DFT results

triclinic C20H20CdN2O8 (P-1) by r²SCAN+rVV10 → shear modulus 8.6 GPa, Young's modulus 22.6 GPa, Poisson ratio 0.32, density 1.88 g/cm³, hydrostatic bulk modulus 18.1 GPa, universal anisotropy index 5.3
Ba3Co4Si16 (I4/mmm) by DFT (r2SCAN) → shear modulus 20.4 GPa, Young's modulus 57.4 GPa, Poisson ratio 0.41, density 4.61 g/cm³, hydrostatic bulk modulus 101 GPa, universal anisotropy index 5.8
cubic IrZrSr2O6 (Fm-3m) by DFT (r2SCAN) → shear modulus 84.2 GPa, Young's modulus 219 GPa, Poisson ratio 0.30, density 7.00 g/cm³, hydrostatic bulk modulus 185 GPa, universal anisotropy index 0.75
orthorhombic C8H8Cl2N4Zn (Ccce) by r²SCAN+rVV10 → shear modulus 10.7 GPa, Young's modulus 27.5 GPa, Poisson ratio 0.28, density 1.85 g/cm³, hydrostatic bulk modulus 17.9 GPa, universal anisotropy index 1.4